Computed values

the elementary step CH₃C(CH₂)CH₃* → CH₃C(CH)CH₃* + H* at the Al/Co-terminated (110) surface of CoAl was studied in rev-vdW-DF2 (remark: this method missed its lab check), where its intrinsic activation energy of the surface step, from the adsorbed reactant equals 0.34 eV and its apparent activation barrier, referenced to the gas-phase reactant equals -0.88 eV.
an isolated neutral Ga–Cs atom pair (lowest electronic state found, head-on collision, vs. center-of-mass energy) was studied in scalar-relativistic r2SCAN (remark: not checked against measurements), where its distance of closest approach r_0 at E = 1 eV equals 2.324 Å, its distance of closest approach r_0 at E = 3 eV equals 2.106 Å, its distance of closest approach r_0 at E = 10 eV equals 1.791 Å, its distance of closest approach r_0 at E = 30 eV equals 1.484 Å, its distance of closest approach r_0 at E = 100 eV equals 1.157 Å and its distance of closest approach r_0 at E = 300 eV equals 0.900 Å.